First-principles data

ordered In0.25Ga0.25Al0.5Sb [No. 6] by PBEsol => average bond length from Sb to its 4 closest atoms 2.703 Å
Au2In2SnSb [No. 38] by r²SCAN => average bond length from Sb to its 4 closest atoms 2.924 Å
B4Al4P6SbAs [Imm2] by r²SCAN => average bond length from Sb to its 4 closest atoms 2.369 Å
InGaSbP [Cm] by PBEsol => average bond length from Sb to its 4 closest atoms 2.718 Å, average bond length from P to its 4 closest atoms 2.471 Å